Calculated properties

Crystal & Space group & Functional & Transverse speed of sound in a polycrystal [km/s] & Elastic Debye temperature [K] \\
\hline
Zr2Ti2CrN5 & I4/mmm & GGA-PBEsol & 5.103 & 772.9 \\
Fe4NiPt5Cu2 & I4/mmm & SevenNet-0 (machine-learned potential) & 1.792 & 254.2 \\
CsKRb2Ca4As4 & I4mm & PET-OMAD-S (machine-learned potential) & 1.794 & 183.8 \\
Cd3HgBeSTe4 & Pm & PET-OMAD-S (machine-learned potential) & 1.608 & 173.5 \\